First-principles data

Formula, Symmetry, Case, Method, Remark, Result
Mg6ZnSe7, #166, -, PBEsol+D3(BJ), -, reciprocal of the direction-averaged inverse hole effective mass 0.653 m₀
GeSiO4, Cc, +1% biaxial strain in the (100) plane, revTPSS, doubtful, reciprocal of the direction-averaged inverse hole effective mass 6.249 m₀
InGa4P5, #44, -, TASK, -, reciprocal of the direction-averaged inverse hole effective mass 0.243 m₀
Na2As2SnS6, #147, -, DFT (LDA), -, reciprocal of the direction-averaged inverse hole effective mass 1.056 m₀
wurtzite-derived zinc silicon nitride, -, "uniaxially strained by -3% along [001], zero transverse strain", DFT (LDA), -, reciprocal of the direction-averaged inverse hole effective mass 1.066 m₀; E_strain 14.22 meV/atom; uniaxial stress (tension positive) -14.52 GPa
Mo4S6SeTe, #6, -, DFT (LDA), -, reciprocal of the direction-averaged inverse hole effective mass 0.888 m₀
Ag2TaNbO6, R3, at 6 GPa, DFT (PBEsol), -, reciprocal of the direction-averaged inverse hole effective mass 1.693 m₀
ScInGa2O6, R3, -1.5% biaxial strain in the (0001) plane, DFT (PBE), doubtful, reciprocal of the direction-averaged inverse hole effective mass 1.931 m₀
NaLiMg2F6, #38, -, DFT (LDA), doubtful, reciprocal of the direction-averaged inverse hole effective mass 2.155 m₀
GaAlPAs, #156, -, GLLB-SC, -, reciprocal of the direction-averaged inverse hole effective mass 0.250 m₀
Cd4SbB3O10, #8, -2% biaxial strain parallel to (010), DFT (PBE), doubtful, reciprocal of the direction-averaged inverse hole effective mass 2.508 m₀
CsKPb2Br6, #123, -, PBE+D3, -, reciprocal of the direction-averaged inverse hole effective mass 0.126 m₀